Calculated properties

Cs2KRbAs6 (Fmm2) / r2SCAN (remark: doubtful: the cell and its end members may not have kept one structure) / excess enthalpy over a mechanical mixture of Fmmm CsRbAs3 and Fmmm CsKAs3 1.727 meV/atom